DFT results

formula  space group  functional  result
hexagonal Ca2Ga3Ir  P6_3/mmc, hexagonal  DFT-r2SCAN  shortest Ir–Ga distance 2.65 Å; shortest Ca–Ga distance 3.08 Å
PtCu14Au  Amm2  DFT-r2SCAN  Cu–Cu nearest-neighbor distance 2.49 Å; shortest Cu–Au distance 2.57 Å; shortest Pt–Cu distance 2.57 Å
ZrNi6Zn5  P2/m  DFT-r2SCAN  shortest Ni–Zn distance 2.46 Å; shortest Zr–Ni distance 2.59 Å
triclinic C20H18I2N2O6Pd  P-1, triclinic  r2SCAN+rVV10  shortest Pd–I distance 2.62 Å
rhombohedral Cu2Mg4Ni  R-3m, rhombohedral  DFT-r2SCAN  shortest Mg–Cu distance 2.57 Å; shortest Mg–Ni distance 2.68 Å
orthorhombic Au3Ca2Ga5  Ibam, orthorhombic  DFT-r2SCAN  shortest Au–Ga distance 2.50 Å; Ga–Ga nearest-neighbor distance 2.60 Å; shortest Ca–Ga distance 3.23 Å
Rb2Ag2BaCl6  C2/m  r2SCAN+rVV10  shortest Ag–Cl distance 2.44 Å; shortest Ba–Cl distance 3.02 Å; shortest Rb–Cl distance 3.25 Å
K3NdP2S8  P21/c  r2SCAN+rVV10  shortest P–S distance 2.00 Å; shortest Nd–S distance 2.86 Å; shortest K–S distance 3.12 Å
shandite-type Pb2Pd3S2  -  DFT-r2SCAN  shortest Pd–S distance 2.35 Å; shortest Pd–Pb distance 2.89 Å
tetragonal CeMoO6Zr  P4_2nm, tetragonal  r2SCAN+U  shortest Mo–O distance 2.02 Å; shortest Zr–O distance 2.08 Å; shortest Ce–O distance 2.20 Å
orthorhombic Ga3NiTi4  Pmm2, orthorhombic  DFT-r2SCAN  shortest Ti–Ni distance 2.47 Å; shortest Ni–Ga distance 2.49 Å; Ga–Ga nearest-neighbor distance 2.53 Å; shortest Ti–Ga distance 2.65 Å
tetragonal Al2Pd3Zn  P4/mmm, tetragonal  DFT-r2SCAN  shortest Pd–Al distance 2.60 Å; shortest Pd–Zn distance 2.67 Å